Calculated properties

HSE06 gives a defect pair of substitutional Be on the Ga site and substitutional Ca on the Ga site (BeGa–CaGa) in wurtzite gallium nitride [P63mc] (charge -1, spin 1/2, about C1 symmetry, nucleus: Ga with 4 N at 1.94 to 1.96 Å, 3.25 Å from the atom with the most spin) (remark: the isotropic part lacks core polarization) an isotropic hf interaction constant a of ⁶⁹Ga of -12.2 MHz and a ⁶⁹Ga anisotropic hyperfine parameter b (A∥ = a + 2b) of 0.68 MHz.
ωB97M-V//ωB97X-D3(BJ) gives the gas-phase ligand exchange Ni(acac)2 + SiH2I2 → Ni(acac)I + SiH2IOC(CH3)(CHC(CH3)(O)) (acac: acetylacetonate) (remark: not checked against measurements; the saddle lies below the separated products; a ground state's spin is unsure) a H(TS) − H(separated reactants) at 298 K on the triplet (S = 1) surface of 3.1 kJ mol⁻¹.
r²SCAN ΔSCF gives a Zn atom (with a share of the trapped electrons; neighbours O at 1.99, 2.00 and 2.12 Å; nearest metal Ga at 2.43 Å; 2.71 Å from the defect) at interstitial H (charge -1; as a hydroxyl; nearest metals Zn at 2.4 Å, Zn at 2.6 Å, Zn at 2.7 Å, Zn at 2.7 Å and Zn at 2.7 Å) in a-GaZnO (Ga:Zn = 1:5) (remark: not checked against measurements; a learned potential made the glass; metals trap two of the electrons, and in HSE06 such forms are almost never as stable as charge +1; includes a lasting rearrangement of the glass; without the cell's charged background, about 0.2 eV higher per unit of positive charge) a Zn 2p XPS binding energy shift vs. the mean over Zn atoms in the defect-free film of -0.05 eV.
PBEsol gives Hf0.5Zr0.5O2:Er (Pca2₁, 6.25% cation-site substitution, 1.56% of O sites vacant for charge balance) ((111) film at 0% biaxial strain, one quasi-random Hf15Zr15Er2O63 cell, uniform polarization reversal with the polar and spacer layers swapping roles) (remark: not checked against measurements) an energy barrier to polarisation reversal, ΔEb of 46.2 meV per formula unit, a relative energy of the reversed state (initial state = 0, dopants not redistributed) of 15.8 meV per formula unit and a Psp (half the switching charge along c) of 49.4 μC cm⁻².
G0W0@ωB97X-D3(BJ)//ωB97X-D3(BJ) gives gaseous CoS2 (name: cobalt disulfide) (remark: not checked against measurements; a ground state's spin is unsure) a binding energy of occupied level 13, counted from the highest, with levels of like energy grouped of 13.2 eV, a binding energy of occupied level 14, counted from the highest, with levels of like energy grouped of 13.8 eV, a binding energy of occupied level 15, counted from the highest, with levels of like energy grouped of 14.2 eV, a binding energy of occupied level 16, counted from the highest, with levels of like energy grouped of 14.4 eV, a binding energy of occupied level 17, counted from the highest, with levels of like energy grouped of 20.2 eV and a binding energy of occupied level 18, counted from the highest, with levels of like energy grouped of 20.7 eV.
HISS gives a defect pair of substitutional Li on the Ga site and H in an interstitial position (Li_Ga–H_i) in beta-gallium oxide (on the Ga site with 4 O neighbours at a mean 1.84 Å, net spin 1 μB at charge 0 and 0 μB at charge -1) (remark: the host also self-traps holes; from an extrapolated curve; such barriers missed their lab check, and real ones can be far lower) a classical barrier to hole trapping by the defect in charge state -1, from configuration-coordinate curves of 0.07 eV.
r²SCAN ΔSCF on r²SCAN+rVV10 geometries gives a Si atom (bonded to 3 H and N; one of 3 alike) of intact adsorbed trisilylamine on amorphous HfO2 with 6.7 F atoms/nm² (coverage 0.84 per nm²) (remark: not checked against measurements; one small patch, and a learned potential made the glass; the surface is metastable, as it has a lower form) a Si 2p3/2 BE shift from the gas-phase SiH3(NSi2H6) value for Si with bonds to 3 H and N of 0.27 eV, an initial-state effect on the Si 2p3/2 BE shift relative to the Si atom bonded to 3 H and N in SiH3(NSi2H6) vapor of 1.42 eV and a final-state effect on the silicon 2p3/2 binding-energy shift relative to silicon bonded to 3 H and N in gas-phase SiH3(NSi2H6) of -1.15 eV.
r2SCAN gives vanadium [Im-3m] (in tension along [111], other stresses relaxed) a deformation energy ΔE at 1% strain in tension of 0.3 meV/atom, a deformation energy ΔE at 2.5% strain in tension of 1.5 meV/atom, a deformation energy ΔE at 5% strain in tension of 6.9 meV/atom, a deformation energy ΔE at 5.6% strain in tension of 8.8 meV/atom, a deformation energy ΔE at 6.2% strain in tension of 10.6 meV/atom and a deformation energy ΔE at 6.9% strain in tension of 12.4 meV/atom.
HSE06 gives substitutional Ag on the Si site (AgSi) in beta-silicon nitride [P63/m] (charge -2, spin 1/2, about Cs symmetry, nucleus: Si with 4 N at 1.65 to 1.76 Å, 3.14 Å from the atom with the most spin, mean of 2 alike) (remark: the isotropic part lacks core polarization) an isotropic part of the ²⁹Si hyperfine tensor of 2.91 MHz and an anisotropic ²⁹Si hyperfine constant b (A∥ = a + 2b) of -0.78 MHz.
r2SCAN predicts that an In atom (with a share of the trapped electrons; neighbours O at 2.10, 2.28 and 2.33 Å; H at 1.86 Å; nearest metal Ga at 2.60 Å; 1.84 Å from the defect) at an O vacancy with one H 2.3 Å away (charge -1; as H on metal; the missing O was bonded to 2 In and 2 Ga; the metals nearest to the vacant site are In at 1.8 Å, Ga at 2.2 Å, In at 2.4 Å, Ga at 2.4 Å and In at 2.8 Å) in amorphous 3:2:1 indium-gallium-zinc oxide (remark: a learned potential made the glass; metals trap two of the electrons, and in HSE06 such forms are almost never as stable as charge +1) has a s-electron gain inside the atomic sphere vs. the same atom with no defect of 0.21.
r²SCAN molecular dynamics predicts that a lattice Mo atom given an initial recoil energy in molybdenum disulfide (2H polytype, bonded to 6 S, 150-atom cell at 0 K, at r2SCAN+rVV10's lattice, kicked about 3° off [0001], 48° from pointing at a bonded neighbour, on a line that passes 0.2 Å from the S atom 4.7 Å ahead) has a maximum excursion d_max of the primary knock-on atom (PKA) following a recoil of 6.91 eV of 0.88 Å, a maximum excursion d_max of the primary knock-on atom (PKA) following a recoil of 11.9 eV of 1.39 Å, a maximum excursion d_max of the primary knock-on atom (PKA) following a recoil of 14.3 eV of 1.94 Å, a maximum excursion d_max of the primary knock-on atom (PKA) following a recoil of 15.7 eV of 2.91 Å and a maximum excursion d_max of the primary knock-on atom (PKA) following a recoil of 17.2 eV of 3.02 Å.
r²SCAN on HSE06 geometries predicts that a defect pair of substitutional Si on the Ga site and a Ga vacancy (SiGa–VGa) in cubic gallium phosphide (charge +1, spin 3/2, about Cs symmetry, nucleus: P with 4 Ga at 2.36 to 2.37 Å, 3.79 Å from the atom with the most spin, mean of 2 alike) (remark: the ground state is unsure; the isotropic part lacks core polarization) has an A_iso(³¹P) of 15.0 MHz and an axial hyperfine parameter b of phosphorus-31 (with A∥ = a + 2b) of 6.83 MHz.
r2SCAN predicts that Pt on Sn's site in rutile SnO2 [P42/mnm] (net spin 1 μB at charge +1 and 0 μB at charge 0) (remark: such energies were too low in their lab check) has an Eem for electron capture at q = +1 (vertical, if radiative) of 0.82 eV and a vertical photoionisation energy for hole release from charge state +1 of 0.95 eV.
r2SCAN gives a pair of substitutional Ti and P atoms on the Ru sublattice of ruthenium [P63/mmc] (96-site supercell, 2.78 Å apart, on lattice sites 2.65 Å apart, sharing 2 host neighbours) a minimum P-Ru distance of 2.54 Å and an off-center displacement of P of 0.20 Å.
r²SCAN molecular dynamics predicts that one impact of a neutral 15 eV He atom on clean W(100) (incident along the normal, on a line that passes 1.86 Å from W at the top and 1.91 Å from W at the top, slab at 0 K, depths below the host's highest atom, negative above it) (remark: one trajectory, not a mean) has a ΔE_pot at 253.9 fs of 10.17 eV.
r2SCAN predicts that a Ga dangling-bond centre with two As and one O neighbours near the interface of Al2O3 and cation-terminated In0.5Ga0.5As(001) (0.5 Å into the In0.5Ga0.5As from interface 1, the upper cation-terminated (001) face of In0.5Ga0.5As against Al2O3, total charge 0, reaction: among the atoms of Ga• + NH3, a step that breaks N-H and forms Ga-H and Al-O) (remark: one path at one site in one model; a more direct path may be much lower; not checked against measurements) has an energy at the top of the minimum-energy path relative to the unreacted neutral dangling bond and isolated NH3 of 1.09 eV.